titanium niobium nitride (TiNbN₂) (No. 123), (001) biaxial strain, ε = +1.6% | PET-MAD-S 1.6 (machine-learned potential) | energy difference ΔE with respect to the unstrained lattice 9.612 meV/atom | avg. in-plane stress (+ = tension) 9.055 GPa
laitakarite (Bi₄Se₃), uniaxial strain ∥ [112̄0]: +1.2% | GFN1-xTB (tight binding) | energy difference ΔE with respect to the unstrained lattice 0.609 meV/atom | uniaxial stress (tension positive) 0.592 GPa